{"formula": "wurtzite ZnO", "sg": "P63mc", "case": "Tc on Zn's site, net spin 3 μB at charge +2 and 4 μB at charge +1, in a metastable form at charge +2", "xc": "HISS", "mass-weighted displacement ΔQ between the charge states (+2/+1) [amu^½ Å]": 2.73, "largest displacement of an atom between the charge states (+2/+1) [Å]": 0.26}
{"formula": "Si self-diffusion along the Σ3 (111)[1-10] symmetric tilt grain boundary in diamond-cubic Si", "case": "charge state 0", "xc": "DD-PBE0", "remark": "not checked against measurements; a filled level lies in the conduction band, so the defect's own charge may not be the cell's; its electronic state is unsure", "migration barrier of the Si self-interstitial (along [1-10]) [eV]": 0.41, "migration barrier of the Si self-interstitial (along [11-2]) [eV]": 0.41}
{"formula": "gas-phase reaction Sc(SiH3)3 → Sc(SiH3)2 + SiH3", "xc": "a collision-limit estimate on r2SCAN-D4//PBE0-D3(BJ)", "remark": "not checked against measurements", "log10 of an upper bound on the high-pressure rate constant in s⁻¹ (200 °C)": -4.6, "log10 of an upper bound on the high-pressure rate constant in s⁻¹ (300 °C)": -0.7, "log10 of an upper bound on the high-pressure rate constant in s⁻¹ (400 °C)": 2.1}
{"formula": "alpha-alumina", "sg": "No. 167", "case": "As at the O position, neutral defect, S = 1/2, directionally averaged", "xc": "HSE06 (partly with r2SCAN force constants) + T-matrix and Boltzmann transport", "remark": "the same calculation in r2SCAN missed its lab check; leaves out scattering by the defect's spin or reorientation", "threshold defect concentration (lowering the lattice thermal conductivity at 300 K by 10%) [cm⁻³]": 1.6e+19, "threshold defect concentration (lowering the lattice thermal conductivity at 300 K by 50%) [cm⁻³]": 2.5e+20}
{"formula": "copper", "sg": "No. 225", "case": "triangular Cu islands of 10 atoms on the (111) surface, one monolayer in height, in registry with no stacking fault, not reconstructed, 6×6 periodic cell, perimeter of type A steps (square microfacets) for one and type B steps (triangular microfacets) for the other", "xc": "RPBE on rescaled PBEsol geometries", "remark": "not checked against measurements; includes the corners and the periodic images", "energy of the A-step island minus the B-step island's [meV]": 61.0, "energy of the A-step island minus the B-step island's (per atomic spacing of perimeter) [meV]": 4.6}
{"formula": "*CH3OH → *CH2OH + *H on Mo(321) predosed with fluorine to 10.8 atoms nm⁻²", "case": "slab cell with a surface area of 1.11 nm²", "xc": "RPBE//rev-vdW-DF2", "remark": "not checked against measurements", "reaction energy (each species adsorbed separately) [eV]": 0.78}
{"formula": "rearranged form of amorphous InGaZnO4 with OH", "case": "recoil ejection of Zn from the surface, kick along the outward normal to the Zn atom, which has 4 Zn-O bonds to the surface and lies 1.66 Å below the highest atom, 1.16 nm² cell at 0 K, one trajectory after a recoil of 14.99 eV, the departing fragment being the kicked atoms with any ligands that hung on them, less any that have broken away", "xc": "r2SCAN molecular dynamics", "remark": "a learned potential made the glass", "force pulling the departing fragment back (at 8.13 fs) [eV/Å]": 2.91, "force pulling the departing fragment back (at 16.71 fs) [eV/Å]": 3.14, "force pulling the departing fragment back (at 24.19 fs) [eV/Å]": 3.57, "force pulling the departing fragment back (at 33.19 fs) [eV/Å]": 4.04, "force pulling the departing fragment back (at 43.69 fs) [eV/Å]": 4.36, "force pulling the departing fragment back (at 55.69 fs) [eV/Å]": 3.77}
{"formula": "amorphous ternary oxide containing gallium and zinc in a mole ratio of 1 to 1", "case": "Zn atom (bonded to 3 O; to 4 O without the defect; 1.61 Å from the defect) at an O vacancy (charge 0; the missing O was bonded to 1 Ga and 3 Zn; nearest metals Zn at 1.5 Å, Zn at 1.6 Å, Zn at 1.9 Å, Ga at 1.9 Å and Zn at 3.7 Å)", "xc": "DFT-r2SCAN", "remark": "not checked against measurements; a learned potential made the glass; with the core hole its sign may differ", "initial-state Zn 1s binding-energy shift (relative to its element's mean in the defect-free film) [eV]": 0.90, "initial-state Zn 1s binding-energy shift (relative to the same atom without the defect) [eV]": 0.92}
{"formula": "hydrogen interstitial defect in a-In-Zn-O, In/Zn = 2/1", "case": "averaged over sites", "xc": "HSE06 + transition-state theory with r2SCAN prefactors", "remark": "a learned potential made the glass; not checked against measurements; in r2SCAN it would probably ionise first at some sites; a larger cell would probably lower r2SCAN's barrier at some sites; leaves out hops that are too fast for the theory, which lowers the mean", "log10 of the lowest-barrier hop's rate per second (charge -1, H moves among the metals, at 100 °C)": 0.1}
{"formula": "amorphous ternary oxide containing indium and zinc in a mole ratio of 1 to 3", "case": "Zn atom (bonded to 4 O; 2.59 Å from the defect) at interstitial H (charge -1; as H on metal; nearest metals Zn at 1.6 Å, Zn at 1.7 Å, Zn at 2.0 Å, Zn at 2.6 Å and Zn at 3.4 Å)", "xc": "LAK on r2SCAN geometries", "remark": "such values missed their lab check; a learned potential made the glass; usually not the lowest form at this charge", "quadrupole coupling C_Q of ⁶⁷Zn [MHz]": -20.3}
{"formula": "adsorbed Al(CH3)3 on the Al-terminated γ-phase TiAl(110) slab with a preadsorbed F coverage of 17.5 nm⁻²", "case": "slab cell with a surface area of 1.37 nm²", "xc": "rev-vdW-DF2", "remark": "this method missed its lab check on clean surfaces; the surface itself rearranges; an adsorbed state may be short-lived; the layer has a lower arrangement that the search missed; the search may have missed a lower arrangement of the layer; may include a further rebuilding of the surface; it binds differently on the clean surface", "change in adsorption energy from the clean surface (positive if weaker) [eV]": 0.19}
{"formula": "protolytic elimination of CH3OH from Ta(CH3O)3(OH)2 + H2O to form Ta(CH3O)2(OH)3 in the gas phase", "xc": "transition-state theory with Eckart tunneling on ωB97M-V//ωB97X-D3(BJ)", "remark": "this method missed its lab check on rates; overstated, as the saddle lies below the reactants", "log10 of the rate constant in cm³ molecule⁻¹ s⁻¹ (100 °C, high-pressure limit)": -13.1, "log10 of the rate constant in cm³ molecule⁻¹ s⁻¹ (200 °C, high-pressure limit)": -13.3, "log10 of the rate constant in cm³ molecule⁻¹ s⁻¹ (300 °C, high-pressure limit)": -13.4, "log10 of the rate constant in cm³ molecule⁻¹ s⁻¹ (400 °C, high-pressure limit)": -13.5}
{"formula": "H-covered Ir(111) at a coverage of 11.8 H atoms/nm², starting from the clean surface", "case": "reaction 1/2 H2(g) → H(surface), 0.76 nm² slab cell", "xc": "RPBE//r2SCAN+rVV10", "remark": "r2SCAN+rVV10 missed its lab check", "mean reaction energy (from zero up to this coverage) [eV]": -0.31, "mean reaction energy (from 7.9 per nm² up to this coverage) [eV]": -0.32}
{"formula": "fourth transition state in the aqueous cleavage of the Ge-N bond of Ge(OH)3-NHGeH3 (a cluster model of germanium oxynitride) by H2O2 (keeping its O-O bond)", "case": "3 further explicit waters, etchant at 1 mol/L, associative path; at this point: Ge-N breaks", "xc": "ωB97M-V/SMD//B3LYP-D4", "Ge-N Wiberg bond order (bond to the leaving group)": 0.10, "intrinsic atomic orbital charge on the central Ge [e]": 1.75, "intrinsic atomic orbital charge on the leaving N [e]": -0.94}
{"formula": "normal spinel magnesium aluminate", "case": "Y at the Al position", "xc": "DFT-HSE06", "remark": "this charge state isn't settled", "distance from the Y atom to its nearest neighbour, O (charge 0) [Å]": 2.17, "displacement of the Y atom from the lattice site (charge 0) [Å]": 0.00}
{"formula": "amorphous ternary oxide containing indium and gallium in a mole ratio of 3 to 1", "case": "O atom (neighbours In at 2.06 Å (which has 5 O), In at 2.14 Å (5 O), In at 2.14 Å (5 O)), undefected host, quenched structure no. 8, broadening width 1 eV, energies corrected to reproduce the experimental peak in ZnO", "xc": "r2SCAN with half a core hole", "remark": "not checked against measurements; a learned potential made the glass", "peak cross-section of the O K-edge absorption (1st of 5 peaks) [Mb]": 0.98, "peak cross-section of the O K-edge absorption (2nd of 5 peaks) [Mb]": 0.73, "peak cross-section of the O K-edge absorption (3rd of 5 peaks) [Mb]": 0.89, "peak cross-section of the O K-edge absorption (4th of 5 peaks) [Mb]": 0.45, "peak cross-section of the O K-edge absorption (5th of 5 peaks) [Mb]": 0.43}
{"formula": "otherwise Cl-covered Si(001)-2×1", "case": "reaction F* + H* → HF(g) (recombinative desorption) at the two atoms of one dimer (Ge-F and Ge-H), 2.36 nm² cell", "xc": "HSE06-D3(BJ)//r2SCAN+rVV10", "remark": "r2SCAN+rVV10 missed its lab check on barriers", "activation barrier [eV]": 1.83, "reverse barrier (from the adsorbed products) [eV]": 0.51}
{"formula": "amorphous Ta2O5 with 4.7 OH per nm²", "case": "C atom (in C4H12HfN2; bonded to 3 H and N; one of 4 alike) of the adsorbed product of the step O-H* + O-Hf(NMe2)3* → (O)2Hf(NMe2)2* + HNMe2 (earlier: Hf(NMe2)4 binds at O-H and loses NMe2 as HNMe2), coverage 0.79 per nm²", "xc": "r2SCAN+rVV10", "remark": "one small patch, and a learned potential made the glass; the surface is metastable, as it has a lower form; the product may have lower forms", "shortest bond length C-H [Å]": 1.09, "longest bond length C-H [Å]": 1.10, "bond length C-N [Å]": 1.45, "height above the adsorbate-free surface's top heavy atom [Å]": 2.5}
{"formula": "amorphous mixed oxide of indium, gallium and zinc in the atomic proportions 1:1:4", "case": "Ga atom (bonded to 4 O; 3.63 Å from the defect) at interstitial H (charge -1; as H on metal; nearest metals Zn at 1.8 Å, Ga at 1.8 Å, Zn at 2.2 Å, Zn at 2.5 Å and Zn at 2.7 Å)", "xc": "LAK on r2SCAN geometries", "remark": "such values missed their lab check; a learned potential made the glass; usually not the lowest form at this charge; the sign means little, as η is near 1", "quadrupole coupling C_Q of ⁷¹Ga [MHz]": -11.4}
{"formula": "splitting of surface-bound SiHCl3 into adsorbed SiHCl2 and one chlorine adatom on the silicon-terminated (10-12) face of TaSi2 precovered with 6.5 iodine atoms per square nanometer", "case": "slab cell with a surface area of 1.53 nm²", "xc": "harmonic transition-state theory on rev-vdW-DF2", "remark": "this method missed its lab check on clean surfaces' barriers; the surface itself rearranges; the layer rearranges into a higher form than its reference, and a lower one may exist; the search may have missed a lower arrangement of the layer", "log10 of the reaction probability per collision from the gas (300 °C, if the layer doesn't block it)": -25.6}
{"formula": "wurtzite BeO", "sg": "P63mc", "case": "Na on Be's site next to a vacancy of Be, in the lowest form on its migration path", "xc": "DFT-r2SCAN", "remark": "the pair may not be bound; not checked against measurements", "relaxation volume (charge -3, Fermi level at the valence band top) [Å³]": 19.2, "relaxation volume (charge -3, Fermi level at the conduction band bottom) [Å³]": -4.5}
{"formula": "α-cristobalite SiO2(101) with a single-silanol density of 4.9 nm⁻²", "case": "reaction Ga-O-H* + GaMe3 → Ga-O-GaMe2* + CH4 (next cycle's ligand exchange; following O-H* + GaMe3 → O-GaMe2* + CH4 and then O-GaMe2* + H2O → O-GaMe(OH)* + CH4 and then O-GaMe(OH)* + H2O → O-Ga(OH)2* + CH4; the grafted Ga is bonded to one O and one OH of the surface), A_cell = 1.63 nm²", "xc": "transition-state theory on r2SCAN+rVV10", "remark": "this method missed its lab check on barriers; a higher saddle may lie on the way; a lower path may exist; the starting surface has a lower form", "log10 of the rate of crossing the barrier in s⁻¹ (from the gas at 1 Torr, per free site, 100 °C)": 0.7, "log10 of the rate of crossing the barrier in s⁻¹ (from the gas at 1 Torr, per free site, 200 °C)": 0.8, "log10 of the rate of crossing the barrier in s⁻¹ (from the gas at 1 Torr, per free site, 300 °C)": 0.8, "log10 of the rate of crossing the barrier in s⁻¹ (from the gas at 1 Torr, per free site, 400 °C)": 0.9, "log10 of the rate constant of crossing the barrier in s⁻¹ (from the adsorbed state, 100 °C)": 1.0, "log10 of the rate constant of crossing the barrier in s⁻¹ (from the adsorbed state, 200 °C)": 3.7}
{"formula": "gas-phase ion-pair formation e⁻ + Co(MeCp)(chd) → Co(MeCp)⁻ + chd⁺ + e⁻", "case": "chd: 1,3-cyclohexadiene", "xc": "r2SCAN-D4//ωB97X-D3(BJ)", "remark": "not checked against measurements; the double hybrid and the other functionals disagree", "thermochemical threshold energy at 0 K [eV]": 10.08}
{"formula": "gallium nitride", "case": "defect pair of Mn at the Ga position and P at the N position, charge 0, spin 2, about C3v symmetry, nucleus: Ga with 4 N at 1.94 to 2.01 Å, 4.65 Å from the atom with the most spin", "xc": "DFT-HSE06", "quadrupole coupling eQVzz/h of ⁶⁹Ga [MHz]": 12.3, "field-gradient asymmetry η": 0.00, "net spin on the atom (in its Voronoi cell) [electrons]": 0.002, "net s spin on the atom (in its PAW sphere) [electrons]": 0.001, "net p spin on the atom (in its PAW sphere) [electrons]": 0.001}